Simulation summary

Task: estimate the GGA-PBE result for Ru₂GeSi (P4/mmm).
Answer: crystal density 9.426 g/cc, nearest-neighbor distance averaged over all atoms 2.588 Å, lattice parameter a 4.227 Å, unit-cell parameter c 2.986 Å and mean distance d_avg of the 8 nearest atoms from the Ru site 2.588 Å

Q: What does optB88-vdW give for VRu₂N₃ (P6̄)?
A: The near-Fermi-level density of states (DOS, window half-width ≈ 0.2 eV) is 0.885 states/eV per atom.